ZnTi₂N MAX phase, B-on-N substitution, 1 out of 8 by HISS -> average DOS within approximately ±0.4 eV of the Fermi level 0.347 states/eV per atom
AlGaSb₂ (space group C222, orthorhombic) by hybrid DFT (HSE06) -> average DOS within approximately ±0.4 eV of the Fermi level 0.319 states/eV per atom